Task: estimate the MACE-MPA-0 (machine-learned potential) result for a neutral Zn-on-Cd antisite (site 2 of 2) in MgCd2ZnS4 in I-4 (32-atom cell, from the pure elements).
Answer: energy of formation -0.17 eV

Q: What does TM give for the point defect Se_Pt^× (next to 3 Se and 3 Te) in PtSeTe in P-3m1, #164 (36-atom supercell, referenced to the pure elements) (remark: doubtful: it includes the strain energy of another functional's geometry)?
A: The energy of formation is 1.51 eV.

Q: What does GGA-PBEsol give for the point defect O_i^× in In2ZnZr3 in P4/mmm, #123 (24-atom supercell, referenced to the pure elements)?
A: The energy of formation is -3.48 eV.

Task: estimate the LDA result for the point defect Cd_Mg^× (site 2 of 3) in Cd3Mg3S5Se in Pm, #6 (24-atom supercell, referenced to the pure elements) (remark: doubtful: it includes the strain energy of another functional's geometry).
Answer: energy of formation 1.50 eV

Task: estimate the MACE-MPA-0+D3(BJ) (machine-learned potential) result for a neutral Si vacancy (site 1 of 2) in LuSi2NbO8 in I-4 (60-atom cell, from the pure elements).
Answer: energy of formation 12.24 eV

Q: What does N12 give for the point defect Y_Pd^× in Zn8Pd4Y in C2/m, #12 (26-atom supercell, referenced to the pure elements) (remark: doubtful: it includes the strain energy of another functional's geometry)?
A: The energy of formation is 1.98 eV.

Task: estimate the MACE-MPA-0 (machine-learned potential) result for the point defect V_As^× (site 2 of 2) in Hg2AsCl2 in C2/m, #12 (40-atom supercell, referenced to the pure elements).
Answer: energy of formation 1.33 eV

Task: estimate the r2SCAN+SOC result for the point defect H_i^× in Cu8Sb in I4/mmm, #139 (Cu-rich limit, 27-atom supercell) (remark: doubtful: it includes the strain energy of another functional's geometry).
Answer: energy of formation 0.46 eV

Task: estimate the LDA result for the point defect In_i^× in ordered In0.125Ga0.625Al0.25N in P-42m, #111 (32-atom supercell, referenced to the pure elements) (remark: doubtful: it includes the strain energy of another functional's geometry).
Answer: energy of formation 9.23 eV

Q: What does TM give for a neutral Pt vacancy in Hf2VPtN in P4/mmm (30-atom cell, from the pure elements) (remark: doubtful: it includes the strain energy of another functional's geometry)?
A: The energy of formation is 4.35 eV.

Task: estimate the HSE result for the point defect V_Sn^× in HfSnK2Se4 in P2/m, #10 (32-atom supercell, referenced to the pure elements) (remark: doubtful: it includes the strain energy of another functional's geometry).
Answer: energy of formation 1.32 eV

Task: estimate the r²SCAN result for the point defect O_i^× in GeSi5 in P-6m2, #187 (Si-rich limit, 48-atom supercell).
Answer: energy of formation -2.65 eV

Q: What does r²SCAN give for the point defect W_Ni^× (site 2 of 2) in Ni2PtW in I-4m2, #119 (36-atom supercell, referenced to the pure elements)?
A: The energy of formation is 1.44 eV.

Task: estimate the vdW-DF2 result for a neutral Ba vacancy in BaAl2Sn2 in I4/mmm (25-atom cell, from the pure elements) (remark: doubtful: it includes the strain energy of another functional's geometry).
Answer: energy of formation 1.56 eV

Task: estimate the LDA result for a neutral F interstitial in PdTl2F5 in P4/mmm (32-atom cell, from the pure elements) (remark: doubtful: it includes the strain energy of another functional's geometry).
Answer: energy of formation -2.23 eV

Task: estimate the LDA result for the point defect V_Sc^× in BiSc4Sb2 in I-42d, #122 (28-atom supercell, referenced to the pure elements) (remark: doubtful: it includes the strain energy of another functional's geometry).
Answer: energy of formation 1.53 eV

Q: What does PET-OMat-S (machine-learned potential) give for a neutral Sb vacancy (next to 3 Cu) in Sr2NiCuSb2 in P-6m2 (24-atom cell, from the pure elements)?
A: The energy of formation is 2.95 eV.

Q: What does mBEEF give for the point defect V_Cd^× (site 2 of 2) in ZnCd2Mg3Se6 in P3m1, #156 (48-atom supercell, referenced to the pure elements) (remark: doubtful: it includes the strain energy of another functional's geometry)?
A: The energy of formation is 3.72 eV.

Task: estimate the r²SCAN result for a neutral Cs interstitial in Cs2KMoF6 in Fm-3m (30-atom cell, from the pure elements).
Answer: energy of formation 4.84 eV

Task: estimate the SevenNet-0 (machine-learned potential) result for the point defect As_Rh^× in Rh3Ca2As in R-3m, #166 (24-atom supercell, referenced to the pure elements).
Answer: energy of formation -0.20 eV

Task: estimate the MACE-MPA-0 (machine-learned potential) result for a neutral N-on-C antisite in Nb3CN2 in R32 (48-atom cell, from the pure elements).
Answer: energy of formation -1.50 eV

Q: What does r²SCAN give for the point defect V_Se^× (site 1 of 4) in a sheet of TaHf3Se8 (36-atom supercell, referenced to the pure elements)?
A: The energy of formation is 2.94 eV.

Task: estimate the PET-OMat-S (machine-learned potential) result for the point defect V_Zn^× (site 5 of 5) in ordered ZnSe0.6Te0.4 in R3m, #160 (40-atom supercell, referenced to the pure elements).
Answer: energy of formation 2.21 eV

Task: estimate the r2SCAN+SOC result for a neutral N interstitial in PdAu3Cu2In3 in P-62m (27-atom cell, from the pure elements) (remark: doubtful: it includes the strain energy of another functional's geometry).
Answer: energy of formation 2.17 eV

Task: estimate the r²SCAN result for a neutral Ca vacancy in CaCoGa4 in P21/m (24-atom cell, from the pure elements).
Answer: energy of formation 2.93 eV

Q: What does r2SCAN+SOC give for the point defect Zn_Y^× (next to 4 Cu, 3 Ga and 1 Zn) in GaZnCu2Y4 in R-3m, #166 (32-atom supercell, referenced to the pure elements) (remark: doubtful: it includes the strain energy of another functional's geometry)?
A: The energy of formation is 1.13 eV.

Task: estimate the LDA result for the point defect Sc_Co^× in SnCoSc2O6 in R3, #146 (40-atom supercell, referenced to the pure elements) (remark: doubtful: it includes the strain energy of another functional's geometry).
Answer: energy of formation -7.42 eV

Task: estimate the optB88-vdW result for a neutral Ac vacancy in Ac2PH2Br in P-3m1 (24-atom cell, from the pure elements) (remark: doubtful: it includes the strain energy of another functional's geometry).
Answer: energy of formation 7.28 eV

Task: estimate the TM result for the point defect O_i^× in IrAg2F6 in P-31m, #162 (27-atom supercell, referenced to the pure elements) (remark: doubtful: it includes the strain energy of another functional's geometry).
Answer: energy of formation -0.31 eV

Task: estimate the HSE result for a neutral In vacancy in InAl2BN4 in P-42m (32-atom cell, from the pure elements).
Answer: energy of formation 4.23 eV

Task: estimate the r²SCAN result for the point defect Ge_i^× in Ni2La2GeAs in P-6m2, #187 (24-atom supercell, referenced to the pure elements).
Answer: energy of formation 0.41 eV

Task: estimate the r²SCAN result for the point defect Hf_Au^× in Al3Au2RhZrHf2 in Amm2, #38 (36-atom supercell, referenced to the pure elements).
Answer: energy of formation 3.57 eV